Calculated properties

Formula & System & Functional & Remark & Result \\
\hline
a-InGaZnO (In:Ga:Zn = 1:1:2) & Zn atom (bonded to 4 O; 3.68 Å from the defect) at an O vacancy (charge 0; the missing O was bonded to 2 Ga and 1 Zn; nearest metals Ga at 1.4 Å, Ga at 1.4 Å, Zn at 2.1 Å, In at 3.1 Å and Zn at 3.2 Å) & HSE06 on r²SCAN geometries & such values missed their lab check; a learned potential made the glass & zinc-67 quadrupolar coupling C_Q 18.2 MHz \\
khatyrkite (CuAl2) & Ir dopant on a Cu site & GGA-PBEsol & not checked against measurements & change in defect formation energy at -1.5% volumetric strain under hydrostatic deformation 43 meV; change in defect formation energy at +1.5% volumetric strain under hydrostatic deformation -38 meV; formation energy relative to the unstrained crystal at -2% biaxial strain in the (001) plane 78 meV; formation energy relative to the unstrained crystal at +2% biaxial strain in the (001) plane -61 meV; change in defect formation energy at -1% strain under uniaxial stress along [100] 12 meV; change in defect formation energy at +1% strain under uniaxial stress along [100] -11 meV \\
single Ru interstitial in silicon-rich amorphous SiN:H with 13% H content & charge state +4, E_F at midgap, averaged over the lowest-energy site of each cell & HSE06 on r²SCAN geometries & not checked against measurements; the glass is a bond-switching model & dissolution energy with respect to a free Ru atom 0.73 eV \\
cubic zinc-blende Zn0.67Mg0.33O with Ge substituted on 2.08% of the cation sites and 2.08% of the cation sites left vacant for charge compensation & zero stress, one Zn30Mg16GeO48 special quasirandom structure (SQS) & r²SCAN+rVV10 & - & ECN(O) 3.9; mean interatomic distance from O to its bonded neighbors 1.957 Å \\
zincblende SiGe & interstitial C atom, ordered compound, not a random alloy, M_tot(q = +1) = 1 μB, M_tot(q = 0) = 0 μB & HSE06 + one-dimensional multiphonon theory & such values missed their lab check badly, and real capture can be far faster & hole capture cross-section σ_p at 300 K via direct multiphonon emission, defect charge q = 0 before capture 2.9e-15 cm²; hole capture cross-section σ_p at 150 K via direct multiphonon emission, defect charge q = 0 before capture 1.9e-15 cm²; hole capture cross-section σ_p at 450 K via direct multiphonon emission, defect charge q = 0 before capture 3.8e-15 cm²; direct multiphonon rate coefficient for hole capture at T = 300 K into the defect with initial charge q = 0 5e-08 cm³/s; apparent activation energy E_σ for hole capture at charge 0, from the cross-section near 300 K 0.02 eV \\
low-density non-crystalline InGaZnO4 (mass density 5.24 g/cm³) & O atom (bonded to 2 In and 1 Ga; 3.70 Å from the defect) at interstitial H (charge -1; as a hydroxyl; nearest metals Zn at 2.3 Å, Zn at 2.6 Å, In at 2.9 Å, In at 3.0 Å and In at 3.3 Å) & HSE06 on r²SCAN geometries & such values missed their lab check; a learned potential made the glass; metals trap two of the electrons, and in HSE06 such forms are almost never as stable as charge +1 & electric quadrupole coupling constant C_Q of the O-17 nucleus 4.89 MHz \\
gas-phase abstraction Ir(EtCp)(cod) + H → Ir(cyclo[C(CHCH3)CHCHCHCH])(cod) + H2 & cod: 1,5-cyclooctadiene & r²SCAN-D4//ωB97X-D3(BJ) & the same calculation in ωB97M-V missed its lab check on transition metals' reaction enthalpies & enthalpy change from reactants to products at 298 K -81.2 kJ/mol \\
Pca2₁ Hf0.5Zr0.5O2 with 6.25% Pb on cation sites, compensated by vacancies on 3.12% of O sites & no applied stress, one quasirandom Hf15Zr15Pb2O62 supercell, single-domain homogeneous reversal, Pbcm-mediated, O crossing from one side of the cation planes to the other & LDA & the same calculation in r2SCAN+rVV10 missed its lab check; real films switch at far lower fields & forward-switching intrinsic E_c, from the steepest gradient of the energy–polarization path 16.4 MV/cm; backward-switching intrinsic E_c, from the steepest gradient of the energy–polarization path 16.2 MV/cm \\
clean RuAl(110) & surface Ru atom (bonded to H, 6 Al and 4 Ru, and to 2 Si of the adsorbate; 0.2 Å above the adsorbate-free surface's top heavy atom) beside reacted trisilylamine (split into H4NSi3 (on Al and Ru) and 5 × H (on Ru)), areal coverage of 1.00 per square nanometer & RPBE ΔSCF on r²SCAN+rVV10 geometries & its lab check passed, but had no case like this; its calibration, in a metal, may not carry over; other products may be lower & Ru 3d5/2 XPS peak position on a Fermi-referenced binding-energy scale calibrated with one measured line 279.23 eV \\
CO adsorbed on the Pt(111) surface & - & optB88-vdW//rev-vdW-DF2 & the same calculation in rev-vdW-DF2 missed its lab check on binding energies & ΔG_ads (harmonic approximation, 200 °C, 10 Pa) -0.64 eV; ΔG_ads (harmonic approximation, 300 °C, 10 Pa) -0.40 eV; ΔG_ads (harmonic approximation, 400 °C, 10 Pa) -0.16 eV \\
a-HfO2 with an OH site density of 6.7 sites/nm² & reaction O-H* + HfCp2Cl2 → O-Hf(C5H5)Cl2* + CpH (HfCp2Cl2 = dichlorobis(cyclopentadienyl)hafnium) at a full inhibitor layer of butanethiol (bound by BuSH + OH* → C4H9S* + H2O; 3.3 per nm²), less one molecule per cell,, supercell area of 1.19 nm² & r²SCAN+rVV10 & not checked against measurements; one patch of a glass that a learned potential made & energy of the adsorbed products relative to the separated reactants -0.99 eV; ΔE, separated reactants → separated products -0.66 eV \\
CH2CH(CH2)O* dissociation to CH2CH(CH)O* + H* at the (321) surface of molybdenum & - & harmonic transition-state theory on optB88-vdW//rev-vdW-DF2 & the same calculation in rev-vdW-DF2 missed its lab check on barriers & log10 of the forward rate constant in s⁻¹ at 200 °C 4.1; log10 of the forward rate constant in s⁻¹ at 300 °C 5.6; log10 of the forward rate constant in s⁻¹ at 400 °C 6.6; log10 of the reverse rate constant in s⁻¹ at 300 °C, per site at unit coverages 3.2 \\
NH3 adsorbed on bare Si(100), with buckled dimers (p(2×2)) & coverage 0.85 per nm², intact & RPA+rSE@PBEsol//r²SCAN+rVV10 & the same calculation in CCSD(T)-corrected RPA+rSE missed its lab check & E_ads (negative for stable adsorption) -1.52 eV \\
Ga-O bond-breaking step in the aqueous HF etching of In, Ga, Zn or Sn oxide (e.g. IGZO or ITO, modeled by the Ga(OH)2(H2O)-OIn(OH)2(H2O) cluster) & 3 additional explicit waters, etchant concentration 1 mol/L, via initial coordination of the entering group to the metal & ωB97M-V/SMD//B3LYP-D4 & this method missed its lab check; includes the metal's uptake of water; the metal may hold too few waters; forms with a further bridge, which can be much lower, were left out & electronic energy of the reactant complex relative to the isolated reactants -137.1 kJ/mol; electronic energy of the first saddle point (Ga–F bond formation) measured from the separated reactants -112.3 kJ/mol; INT electronic energy vs. separated reactants (non-water ligand added to metal, target bond unbroken) -135.5 kJ/mol; second-step (Ga–O bond scission) transition-state electronic energy relative to the reactants at infinite separation -106.9 kJ/mol; electronic energy of the post-reaction complex with respect to the separated reactants -114.0 kJ/mol \\
isolated neutral Na–Pd atom pair & most stable electronic state found, plus sign indicates excess positive charge on the Pd side & scalar-relativistic r²SCAN & - & μ(R = 0.2 Å) -0.65 D; μ(R = 0.25 Å) -1.13 D; μ(R = 0.3 Å) -1.54 D; μ(R = 0.35 Å) -1.99 D; μ(R = 0.4 Å) -3.77 D; μ(R = 0.45 Å) 1.77 D \\
isolated neutral Na–Xe atom pair & pair energy minus the sum of the isolated-atom energies, lowest state found & scalar-relativistic r²SCAN & not checked against measurements & interaction energy at a separation of 0.6 Å 675.9 eV; interaction energy at a separation of 0.7 Å 422.8 eV; interaction energy at a separation of 0.8 Å 263.7 eV; interaction energy at a separation of 0.9 Å 166.0 eV; interaction energy at a separation of 1 Å 107.8 eV; interaction energy at a separation of 1.1 Å 72.84 eV \\
NbCl6⁻ (aq) & singlet state, octahedral geometry & ωB97M-V/SMD//B3LYP-D4 with 12 explicit outer waters & - & combined IAO charge of all outer-sphere H2O molecules -0.07 e \\
4H-SiC(0001), with one OH on each top Si atom & etch step (*C)3Si(OH) + HCl(g) → (*C)3SiCl + H2O(g) (HCl replacing OH), 0.98 nm² cell & transition-state theory on r²SCAN+rVV10 & this method missed its lab check on barriers; on the hexagonally stacked one of this polytype's two terraces; the saddle may be that of another motion & log10 of the elementary-step rate per free surface site in s⁻¹ from the gas at p = 1 Torr and T = 25 °C -38.1; log10 of the elementary-step rate per free surface site in s⁻¹ from the gas at p = 1 Torr and T = 250 °C -20.5; log10 of the elementary-step rate per free surface site in s⁻¹ from the gas at p = 1 Torr and T = 600 °C -11.1; log10 of the rate constant in s⁻¹ for reaction from the adsorbed state at 25 °C -33.5; log10 of the rate constant in s⁻¹ for reaction from the adsorbed state at 250 °C -13.8; log10 of the rate constant in s⁻¹ for reaction from the adsorbed state at 600 °C -3.3 \\
gaseous GeOF2⁻ & doublet, anion of: difluorooxogermanium & ωB97X-D3(BJ) & - & harmonic vibrational frequency of mode 1 of 6 (ascending order) 225 cm^-1; harmonic vibrational frequency of mode 2 of 6 (ascending order) 228 cm^-1; harmonic vibrational frequency of mode 3 of 6 (ascending order) 261 cm^-1; harmonic vibrational frequency of mode 4 of 6 (ascending order) 565 cm^-1; harmonic vibrational frequency of mode 5 of 6 (ascending order) 580 cm^-1; harmonic vibrational frequency of mode 6 of 6 (ascending order) 837 cm^-1 \\
bare Ru(0001) & reaction Ru(dmbd)(CO)3 → C9H9O3Ru* + H* (by C-H scission; Ru(dmbd)(CO)3 = tricarbonyl(2,3-dimethylbutadiene)ruthenium) at a full inhibitor layer of ethanol (bound by EtOH → C2H5O* + ½ H2; 5.7 per nm²), 1.57 nm² cell & r²SCAN+rVV10 & not checked against measurements; the inhibitors move aside, over an unknown barrier & energy of the adsorbed products relative to the separated reactants 0.48 eV \\
isolated neutral Ar–Ta atom pair & lowest state found, head-on (180° c.m. scattering), c.m. energies & scalar-relativistic ωB97M-V & not checked against measurements & closest-approach distance at 300 eV 0.835 Å; closest-approach distance at 1000 eV 0.595 Å; closest-approach distance at 3000 eV 0.4222 Å \\
extra Ru atom in organosilicate glass (SiCOH), CH2 bridge fraction 25% & charge state +2, E_F at midgap, averaged over the lowest-energy site of each cell & PBEsol on r²SCAN geometries & not checked against measurements; the glass is a bond-switching model & insertion energy relative to bulk Ru 8.63 eV; dissolution energy with respect to a free Ru atom 0.86 eV \\
intermediate state in Si-O bond cleavage by NH3(aq) in SiO2 modeled as the cluster Si(OH)3-OSiH3 & 3 further explicit waters, etchant at 1 mol/L, associative path; at this point: adduct & ωB97M-V/SMD//B3LYP-D4 & - & Wiberg bond order between the central Si and the leaving O 0.59; q_IAO(central Si) 1.85 e; IAO atomic charge on the departing O atom -1.04 e; Wiberg index of the Si–N bond just formed 0.40 \\
rutile-type OsO2 & DFT-r2SCAN optimised crystal structure & HSE & - & ρλ along the a axis at constant λ 18.5 ×10⁻¹⁶ Ω m²; resistivity–mean free path product for transport along c, constant-λ approximation 25.3 ×10⁻¹⁶ Ω m²; ρλ product (constant mean free path, from the direction-averaged conductivity) 20.3 ×10⁻¹⁶ Ω m² \\